## rhombohedral B$_{2}$HfMnO$_{6}$ in R$\bar{3}$, double counting: following, kelvin: 600
PBEsol+DMFT at 600 K with no U on the anions results
percentage of magnetic-ion-derived states at the poorer edge of the DMFT gap E$_{g}$, reported as 0 if E$_{g}$ is zero or set by a wide band: 0.0 %

## tetragonal EuPbSe$_{2}$ in P4/mmm
r²SCAN results
largest atomic magnetic moment: 6.85 Bohr magnetons
magnetic polarization J: 0.00 T
unsigned degree of spin polarisation at E$_{F}$: 0.0 %
energetic preference for ferromagnetism over the lowest-lying alternative ordering: -3 meV per magnetic atom

## LiFeO2 in Pmc21
r2SCAN+U results
average volume per atom: 10.9 A^3/atom

## monoclinic Cl$_{2}$NbSe$_{2}$ in C2/m
HSE06 results
computed band gap E$_{g}$: 1.51 eV